[detailed balance with unit sticking on rev-vdW-DF2] SiH3N(CH3)2 adsorbed on Ru/Si-terminated CsCl-type RuSi(110) (remark: this method missed its lab check on binding energies): log10 of the desorption rate constant in s⁻¹ at 200 °C = -3.1, log10 of the desorption rate constant in s⁻¹ at 300 °C = 0.7, log10 of the desorption rate constant in s⁻¹ at 400 °C = 3.4